Calculated properties

| crystal | system | functional | remark | result |
|---|---|---|---|---|
| unsupported (0001) nanosheet of 3 cation layers taken from the wurtzite polymorph of GaN (P6_3mc) | 2×2 slab, F⁻ on the positive side and H⁺ on the negative side, each at a coverage of 3 per 35 Å² | one-shot HSE06 on r2SCAN+rVV10 orbitals and geometries | not checked against measurements | surface formation energy (mean of both faces, relative to the crystal and free HF at 0 K) 0.16 J m-2; energy relative to bulk wurtzite (P63mc) and isolated HF at 0 K 59.8 meV per cation |
| a free-standing (001) film of 6 cation layers cut from monoclinic (P21/c) ZrO2 | with 1 × (O replaced by 2 F) on each face per 27 Å² cell | r2SCAN+rVV10 | not checked against measurements | surface formation energy (mean of both faces, relative to the crystal and free HF and H2O at 0 K) 0.08 J m-2; relative energy (references: monoclinic P21/c bulk, free HF and free H2O, 0 K) 21.9 meV per cation; reaction energy relative to the bare film per O replaced by 2 F, consuming HF and releasing H2O (negative if favorable) -2.927 eV; absolute electrostatic potential energy difference between the vacuum regions on either side of the slab 0.00 eV; ΔIP vs. bare film (bulk VBM reference, mean of both surfaces) 0.09 eV |